Task: estimate the HSE06+D3(BJ) result for Bi substituting for Sn (next to 3 S and 3 Se) in NbSn4S8Se2 (space group P-3m1) (1 in 16).
Answer: density of states within about 0.4 eV of the Fermi level 0.167 states/eV per atom

Task: estimate the r2SCAN result for barium lead calcium telluride (Ba3PbCa4Te8) (space group I4/mmm, no. 139).
Answer: calculated band gap 2.11 eV